Calculated properties

Crystal  Symmetry  Functional  net magnetic moment μ [μ_B/atom]
LaCo2Zn  Pmma  r2SCAN meta-GGA  0.76
Ra2BiAmO6  C2/m  r2SCAN meta-GGA  0.00
CrCu5Ga2  P4/mmm  r2SCAN meta-GGA  0.00
Cs$_2$YZn$_3$F$_{12}$  R$\bar{3}$m  r2SCAN meta-GGA  0.00
Co8RhS8  Fm-3m  r2SCAN meta-GGA  0.00
Bi$_2$AuF$_{12}$  P$\bar{1}$  r2SCAN+rVV10  0.00
V2Rh3Zn  P4/mmm  r2SCAN meta-GGA  0.00
Na$_2$CuO$_2$  Immm  r2SCAN meta-GGA  0.00
Mg$_3$MnAu$_{12}$  P4/mmm  r2SCAN meta-GGA  0.00
K$_5$CoO$_2$Se  P4/mmm  r2SCAN+rVV10  0.00
MnPd$_4$Au$_4$  I4/mmm  r2SCAN meta-GGA  0.53
Rb$_2$MgVF$_6$  Fm$\bar{3}$m  r2SCAN+U  0.30
TlBaSrYCu$_2$O$_7$  Pm  r2SCAN+U  0.00
La$_5$Ga$_2$Bi  I4/mcm  r2SCAN meta-GGA  0.12
Mg$_5$MnAu$_6$  Immm  r2SCAN meta-GGA  0.00
TlGeIrO$_6$  P$\bar{3}$1c  r2SCAN meta-GGA  0.00